Simulation summary

When VTi2C2N (space group No. 107) is calculated with PET-MAD-S 1.6 (machine-learned potential), the C44 is 136.5 GPa. We ran DFT (PBE) on the (100) surface of YPt2Ga2 (space group I4/mmm) (4.1 Å film) and found that its N(E) within ~0.2 eV of EF is 0.586 states/eV per atom. When a film with its surfaces parallel to the (111) planes of Ag3Mg (thickness of about 7 Å, with substitution of the outermost Mg by Pb) is calculated with DFT (PBEsol) (remark: doubtful), the work function φ is 4.19 eV. We ran DFT (PBE) on C incorporated on the P sublattice (next to 1 B) in Al3B2P2As3 (space group No. 160) (1 of 6 replaced) and found that its ΔE_sub is 1.04 eV. When face-centered cubic palladium(311) surface (film 10.5 angstroms in thickness) is calculated with PBE+D2, the N(E) within ~0.2 eV of EF is 2.093 states/eV per atom. When NiPtGeSi (space group No. 31) is calculated with DFT (r2SCAN) (remark: doubtful: it includes the strain energy of another functional's geometry), the heat of formation is -0.45 eV per atom. We ran DFT (PBE) on a freestanding sheet of NiFeS2 and found that its cell length a is 3.673 Å, its mean nearest-neighbour distance is 2.207 Å, its thickness excluding van der Waals radii is 2.450 Å, its mean bond length at the Fe site for 4-fold coordination is 2.207 Å and its mean bond length at the Ni site for 4-fold coordination is 2.207 Å. We ran DFT (PBE) on a neutral Si vacancy (site 3 of 8) in Ti7HfSi8 (space group No. 6) (32-atom simulation cell) and found that its N(E) within ~0.4 eV of EF is 0.540 states/eV per atom. When a neutral Br self-interstitial in CaH12O6Br2 (space group No. 150) (42-atom simulation cell) is calculated with DFT (PBEsol), the greatest distance moved by any host atom is 2.800 Å. When ZnGa2S4 (zinc gallium sulfide) (space group No. 166) is calculated with HSEsol, the computed minimum direct energy gap is 2.189 eV. We ran DFT (PBE) on TlKBr2(11-20) surface (space group No. 164) (film 4.5 angstroms in thickness) and found that its ionization energy is 5.43 eV. We ran DFT-LDA on NiFeB2(010) surface (space group No. 31) (film 15.2 angstroms in thickness) (remark: doubtful) and found that its surface formation energy is 3.01 J/m². When Hf2TiSe6 (space group C2/m) is calculated with DFT-LDA, the computed band-gap energy is 0.00 eV. When CuPd2Li(110) surface (space group No. 225) (film 6.4 angstroms in thickness) is calculated with PET-MAD-S 1.6 (machine-learned potential), the surface formation energy is 1.41 J/m². When a freestanding sheet of PtTiSeS2Te is calculated with DFT (PBE), the computed band-gap energy is 0.00 eV. We ran PW91 on Mo3NbTaZrC6 (space group No. 6) and found that its N(E) within ~0.4 eV of EF is 0.424 states/eV per atom.